Simulation summary

Task: estimate the r2SCAN meta-GGA result for a Zn atom (bonded to 4 O at 1.93 to 2.09 Å) (the higher in coupling of 2 such) in amorphous In-Zn oxide (In:Zn = 1:2) (defect-free, quenched sample 4) (remark: such values missed their lab check; a learned potential made the glass).
Answer: ⁶⁷Zn quadrupole coupling C_Q (eQV_zz/h) 24.5 MHz and η (EFG) 0.45

Task: estimate the HSE06 on r²SCAN geometries result for a Zn atom (bonded to 4 O at 1.92 to 2.10 Å) in gallium zinc oxide (amorphous, 1 Ga per 2 Zn) (quenched structure 7, no defects) (remark: such values missed their lab check; a learned potential made the glass; the sign means little, as η is near 1).
Answer: ⁶⁷Zn quadrupole coupling C_Q (eQV_zz/h) 19.0 MHz